Relaxed structures from a DFT study of an adlayer of CO on Rh(100)

They can include metastable forms and reference structures, such as a clean host or a free molecule. Learned potentials proposed many of the starting structures, and made any amorphous part.

A slab (C18O18Rh80), relaxed in rev-vdW-DF2 with the first 48 atoms held:
116
Lattice="10.7803 0 0 0 10.7803 0 0 0 25" pbc="T T F"
Rh 0 0 6
Rh 2.695 0 6
Rh 5.39 0 6
Rh 8.085 0 6
Rh 0 2.695 6
Rh 2.695 2.695 6
Rh 5.39 2.695 6
Rh 8.085 2.695 6
Rh 0 5.39 6
Rh 2.695 5.39 6
Rh 5.39 5.39 6
Rh 8.085 5.39 6
Rh 0 8.085 6
Rh 2.695 8.085 6
Rh 5.39 8.085 6
Rh 8.085 8.085 6
Rh 1.347 1.347 7.906
Rh 4.043 1.347 7.906
Rh 6.738 1.347 7.906
Rh 9.433 1.347 7.906
Rh 1.347 4.043 7.906
Rh 4.043 4.043 7.906
Rh 6.738 4.043 7.906
Rh 9.433 4.043 7.906
Rh 1.347 6.738 7.906
Rh 4.043 6.738 7.906
Rh 6.738 6.738 7.906
Rh 9.433 6.738 7.906
Rh 1.347 9.433 7.906
Rh 4.043 9.433 7.906
Rh 6.738 9.433 7.906
Rh 9.433 9.433 7.906
Rh 0 0 9.811
Rh 2.695 0 9.811
Rh 5.39 0 9.811
Rh 8.085 0 9.811
Rh 0 2.695 9.811
Rh 2.695 2.695 9.811
Rh 5.39 2.695 9.811
Rh 8.085 2.695 9.811
Rh 0 5.39 9.811
Rh 2.695 5.39 9.811
Rh 5.39 5.39 9.811
Rh 8.085 5.39 9.811
Rh 0 8.085 9.811
Rh 2.695 8.085 9.811
Rh 5.39 8.085 9.811
Rh 8.085 8.085 9.811
Rh 1.356 1.34 11.714
Rh 4.03 1.339 11.732
Rh 6.75 1.356 11.732
Rh 9.424 1.355 11.714
Rh 1.349 4.028 11.721
Rh 4.015 4.029 11.719
Rh 6.718 4.045 11.707
Rh 9.421 4.052 11.71
Rh 1.349 6.723 11.711
Rh 4.043 6.73 11.696
Rh 6.738 6.745 11.696
Rh 9.432 6.752 11.711
Rh 1.36 9.423 11.71
Rh 4.063 9.431 11.707
Rh 6.766 9.446 11.719
Rh 9.431 9.447 11.721
Rh 5.427 0 13.633
Rh 5.353 2.694 13.634
Rh 5.378 5.39 13.631
Rh 10.773 5.401 13.624
Rh 8.067 5.458 13.64
Rh 2.713 8.017 13.64
Rh 0.007 8.074 13.624
Rh 5.402 8.085 13.631
Rh 10.744 2.711 13.677
Rh 2.682 5.342 13.744
Rh 8.098 8.133 13.744
Rh 0.037 10.764 13.678
Rh 8.024 2.784 13.803
Rh 2.757 10.691 13.803
Rh 8.113 0.068 13.895
Rh 2.667 2.627 13.894
C 7.458 4.325 15.128
C 3.323 9.15 15.128
C 9.711 0.296 15.245
C 1.07 2.399 15.245
C 9.526 3.038 15.192
C 2.493 6.747 15.178
C 8.289 6.729 15.178
C 1.255 10.438 15.192
C 3.216 1.206 15.268
C 7.565 1.489 15.269
C 2.753 4.13 15.304
C 8.029 9.345 15.304
C 5.01 5.533 15.444
C 5.772 7.942 15.444
C 5.212 2.825 15.485
C 0.082 5.371 15.482
C 10.7 8.104 15.482
C 5.57 10.651 15.484
O 9.512 3.176 16.347
O 7.273 4.351 16.279
O 8.385 6.672 16.339
O 2.397 6.803 16.339
O 3.508 9.125 16.278
O 1.269 10.3 16.347
O 9.755 0.463 16.395
O 3.359 1.154 16.422
O 7.423 1.541 16.422
O 1.027 2.232 16.395
O 2.754 4.147 16.468
O 8.028 9.328 16.468
O 5.181 2.878 16.628
O 0.135 5.342 16.627
O 4.902 5.57 16.587
O 5.88 7.905 16.586
O 10.648 8.133 16.628
O 5.601 10.597 16.628

A slab (C18O18Rh80), relaxed in rev-vdW-DF2 with the first 48 atoms held:
116
Lattice="10.7803 0 0 0 10.7803 0 0 0 25" pbc="T T F"
Rh 0 0 6
Rh 2.695 0 6
Rh 5.39 0 6
Rh 8.085 0 6
Rh 0 2.695 6
Rh 2.695 2.695 6
Rh 5.39 2.695 6
Rh 8.085 2.695 6
Rh 0 5.39 6
Rh 2.695 5.39 6
Rh 5.39 5.39 6
Rh 8.085 5.39 6
Rh 0 8.085 6
Rh 2.695 8.085 6
Rh 5.39 8.085 6
Rh 8.085 8.085 6
Rh 1.347 1.347 7.906
Rh 4.043 1.347 7.906
Rh 6.738 1.347 7.906
Rh 9.433 1.347 7.906
Rh 1.347 4.043 7.906
Rh 4.043 4.043 7.906
Rh 6.738 4.043 7.906
Rh 9.433 4.043 7.906
Rh 1.347 6.738 7.906
Rh 4.043 6.738 7.906
Rh 6.738 6.738 7.906
Rh 9.433 6.738 7.906
Rh 1.347 9.433 7.906
Rh 4.043 9.433 7.906
Rh 6.738 9.433 7.906
Rh 9.433 9.433 7.906
Rh 0 0 9.811
Rh 2.695 0 9.811
Rh 5.39 0 9.811
Rh 8.085 0 9.811
Rh 0 2.695 9.811
Rh 2.695 2.695 9.811
Rh 5.39 2.695 9.811
Rh 8.085 2.695 9.811
Rh 0 5.39 9.811
Rh 2.695 5.39 9.811
Rh 5.39 5.39 9.811
Rh 8.085 5.39 9.811
Rh 0 8.085 9.811
Rh 2.695 8.085 9.811
Rh 5.39 8.085 9.811
Rh 8.085 8.085 9.811
Rh 1.335 1.35 11.723
Rh 4.037 1.352 11.716
Rh 6.736 1.351 11.707
Rh 9.44 1.354 11.712
Rh 1.349 4.036 11.717
Rh 4.051 4.038 11.723
Rh 6.728 4.033 11.712
Rh 9.432 4.035 11.707
Rh 1.346 6.741 11.707
Rh 4.05 6.744 11.712
Rh 6.725 6.741 11.723
Rh 9.427 6.742 11.716
Rh 1.338 9.423 11.712
Rh 4.042 9.425 11.707
Rh 6.739 9.426 11.717
Rh 9.441 9.428 11.723
Rh 2.691 0.004 13.616
Rh 2.691 2.694 13.636
Rh 2.695 5.384 13.619
Rh 8.081 5.394 13.616
Rh 10.777 5.386 13.642
Rh 8.081 8.084 13.636
Rh 5.387 10.776 13.642
Rh 8.085 10.774 13.619
Rh 8.082 2.692 13.722
Rh 5.388 5.386 13.726
Rh 2.692 8.082 13.722
Rh 10.778 10.776 13.725
Rh 0.011 2.704 13.846
Rh 5.371 2.677 13.833
Rh 5.401 8.094 13.846
Rh 10.761 8.067 13.833
C 0.316 1.244 15.246
C 4.863 1.167 15.159
C 6.873 2.532 15.249
C 5.063 4.126 15.24
C 0.484 4.222 15.174
C 5.706 6.634 15.247
C 10.252 6.557 15.159
C 1.482 7.921 15.249
C 10.453 9.517 15.24
C 5.873 9.612 15.175
C 9.281 2.823 15.258
C 3.891 8.213 15.258
C 8.236 0.2 15.461
C 2.674 2.695 15.499
C 7.913 5.152 15.452
C 2.847 5.59 15.461
C 8.064 8.085 15.499
C 2.523 10.543 15.452
O 4.693 1.114 16.311
O 0.644 4.282 16.327
O 10.082 6.503 16.311
O 6.033 9.672 16.328
O 0.429 1.236 16.405
O 6.857 2.447 16.409
O 9.29 2.894 16.419
O 4.949 4.126 16.399
O 5.819 6.627 16.406
O 1.466 7.836 16.409
O 3.9 8.283 16.419
O 10.339 9.516 16.399
O 8.296 0.284 16.603
O 2.672 2.694 16.644
O 7.852 5.061 16.594
O 2.906 5.674 16.603
O 8.062 8.085 16.644
O 2.462 10.451 16.594

A slab (C18O18Rh80), relaxed in rev-vdW-DF2 with the first 48 atoms held:
116
Lattice="10.7803 0 0 0 10.7803 0 0 0 25" pbc="T T F"
Rh 0 0 6
Rh 2.695 0 6
Rh 5.39 0 6
Rh 8.085 0 6
Rh 0 2.695 6
Rh 2.695 2.695 6
Rh 5.39 2.695 6
Rh 8.085 2.695 6
Rh 0 5.39 6
Rh 2.695 5.39 6
Rh 5.39 5.39 6
Rh 8.085 5.39 6
Rh 0 8.085 6
Rh 2.695 8.085 6
Rh 5.39 8.085 6
Rh 8.085 8.085 6
Rh 1.347 1.347 7.906
Rh 4.043 1.347 7.906
Rh 6.738 1.347 7.906
Rh 9.433 1.347 7.906
Rh 1.347 4.043 7.906
Rh 4.043 4.043 7.906
Rh 6.738 4.043 7.906
Rh 9.433 4.043 7.906
Rh 1.347 6.738 7.906
Rh 4.043 6.738 7.906
Rh 6.738 6.738 7.906
Rh 9.433 6.738 7.906
Rh 1.347 9.433 7.906
Rh 4.043 9.433 7.906
Rh 6.738 9.433 7.906
Rh 9.433 9.433 7.906
Rh 0 0 9.811
Rh 2.695 0 9.811
Rh 5.39 0 9.811
Rh 8.085 0 9.811
Rh 0 2.695 9.811
Rh 2.695 2.695 9.811
Rh 5.39 2.695 9.811
Rh 8.085 2.695 9.811
Rh 0 5.39 9.811
Rh 2.695 5.39 9.811
Rh 5.39 5.39 9.811
Rh 8.085 5.39 9.811
Rh 0 8.085 9.811
Rh 2.695 8.085 9.811
Rh 5.39 8.085 9.811
Rh 8.085 8.085 9.811
Rh 1.333 1.349 11.697
Rh 9.422 1.327 11.706
Rh 4.04 1.365 11.713
Rh 6.723 1.36 11.721
Rh 4.071 4.048 11.727
Rh 6.716 4.045 11.743
Rh 9.425 4.021 11.698
Rh 1.365 4.051 11.688
Rh 4.08 6.748 11.742
Rh 6.733 6.737 11.724
Rh 9.44 6.737 11.698
Rh 1.37 6.753 11.709
Rh 1.329 9.427 11.717
Rh 4.034 9.438 11.717
Rh 6.728 9.433 11.714
Rh 9.435 9.417 11.713
Rh 2.682 0.008 13.608
Rh 5.377 0.042 13.649
Rh 8.055 2.666 13.637
Rh 0.061 5.364 13.595
Rh 2.745 5.418 13.627
Rh 2.688 8.101 13.643
Rh 8.076 10.775 13.623
Rh 2.645 2.729 13.686
Rh 10.742 2.667 13.65
Rh 8.15 5.342 13.667
Rh 8.077 8.081 13.691
Rh 10.768 10.747 13.74
Rh 5.361 8.149 13.846
Rh 5.345 2.715 13.906
Rh 0.006 8.041 13.853
Rh 5.46 5.433 13.959
C 9.591 4.805 15.046
C 1.238 3.258 15.068
C 0.637 6.508 15.126
C 5.803 1.216 15.211
C 10.513 1.335 15.171
C 9.252 7.742 15.22
C 6.892 8.411 15.22
C 4.785 9.682 15.151
C 3.654 2.497 15.292
C 7.265 5.693 15.311
C 5 6.84 15.343
C 0.136 9.502 15.284
C 2.327 0.226 15.421
C 5.533 4.019 15.418
C 8.057 2.67 15.501
C 3.014 5.242 15.461
C 2.582 8.195 15.501
C 8.278 10.672 15.47
O 1.178 3.462 16.215
O 9.649 4.654 16.201
O 10.439 1.403 16.332
O 0.773 6.414 16.28
O 4.594 9.735 16.3
O 5.967 1.134 16.362
O 3.627 2.396 16.448
O 9.242 7.551 16.367
O 6.891 8.553 16.375
O 0.166 9.51 16.448
O 7.317 5.851 16.456
O 4.865 6.901 16.497
O 2.217 0.303 16.56
O 8.053 2.696 16.646
O 5.604 3.989 16.579
O 3.058 5.139 16.602
O 2.539 8.229 16.645
O 8.369 10.616 16.611
